DFT results

Task: estimate the r2SCAN result for Ni3Pd6Te in #12.
Answer: G-modulus 40 GPa and Young's modulus 110 GPa